First-principles data

MgZnO2 (magnesium zinc oxide) (Pmc21) by GGA-PBEsol => enthalpy of formation -2.07 eV per atom
Fe-Co-Ni compound Fe2CoNi (Imm2), (100) facet, t_film = 6.2 Å by GGA-PBE => average nearest-neighbour interatomic distance 2.421 Å, z_max − z_min of the slab's atomic positions 4.889 Å, separation of the closest pair of atoms 2.354 Å
PbSi5C6 (P3m1), neutral Pb on the Si site (site 5 of 5), pure-element reservoirs, 36-atom supercell by PET-OMat-S (machine-learned potential) => E_form 3.94 eV
AuTeI (P21/c), (001) facet, t_film = 10.7 Å by r²SCAN => average nearest-neighbour interatomic distance 2.639 Å, z_max − z_min of the slab's atomic positions 10.98 Å, separation of the closest pair of atoms 2.565 Å
ZrSeTe (R3m), nanosheet, 1 layer thick by GGA-PBE (remark: doubtful) => VBM depth below vacuum 5.46 eV
CsCl-type PbLi by GGA-PBE => density of states N(E) averaged over approximately EF ± 0.2 eV 0.357 states/eV per atom, average Fermi velocity 13.57 10⁵ m/s
ZrTi3N4 (zirconium titanium nitride) (C2/m), (010) facet, t_film = 4.6 Å by GGA-PBEsol => density of states N(E) averaged over approximately EF ± 0.2 eV 0.530 states/eV per atom
Al4AsSb3 (P-43m) by GGA-PBEsol (remark: doubtful) => mean electronic dielectric constant ε∞ 11.55, directionally averaged long-wavelength refractive index 3.398